| crystal | symmetry | method | E_form [eV per atom] |
|---|---|---|---|
| CrMn2AuN | P4/mmm | PBEsol | -0.2 |